First-principles data

Mn8CoNiPt6 in Cmcm, (1 1 0) slab | r²SCAN | surface formation energy: 1.67 J m⁻²
Cs2S in I4/mcm, (2 1 1) slab | r2SCAN+rVV10 | surface formation energy: 0.18 J m⁻²